[r²SCAN+D3(BJ)] Ti4Si2CN [No. 164], Al substituting for Si (AlSi), substitution level 1/8: DOS within ~0.4 eV of E_F = 0.385 states/eV per atom
[DFT-HSE06] PdAl3 [No. 62], Sn substituting for Al (SnAl) (9-fold site), substitution level 1/24: DOS within ~0.4 eV of E_F = 0.219 states/eV per atom
[r²SCAN+SOC] MoN [No. 156], Sb substituting for Mo (SbMo), substitution level 1/18: DOS within ~0.4 eV of E_F = 0.525 states/eV per atom
[DFT-PBEsol] tetragonal GeP [No. 107], neutral Ge vacancy (VGe), supercell of 32 atoms: DOS within ~0.4 eV of E_F = 0.271 states/eV per atom
[DFT-r2SCAN] Nb10FeCo [No. 139]: DOS within ~0.4 eV of E_F = 1.014 states/eV per atom, DOS spin polarization near E_F = 10.87 %, largest local spin magnetic moment μ_spin = 2.070 Bohr magnetons, energy relative to the composition-weighted average of Nb5Fe and Nb5Co in their P4/mmm forms = -21.49 meV atom⁻¹
[rVV10] RuCo2Ni2Si10 [No. 139], Sn substituting for Si (SnSi) (next to 2 Co, 2 Ni and 6 Si), 10% Sn substitution: DOS within ~0.4 eV of E_F = 0.322 states/eV per atom
[DFT-r2SCAN] Zr3MoRh2 [No. 123], neutral Mo vacancy (VMo), supercell of 24 atoms: DOS within ~0.4 eV of E_F = 0.722 states/eV per atom
[DFT-r2SCAN] La2Au3ZnGa4 [No. 115], Al substituting for Ga (AlGa) (site 1 of 3), substitution level 1/16: DOS within ~0.4 eV of E_F = 0.421 states/eV per atom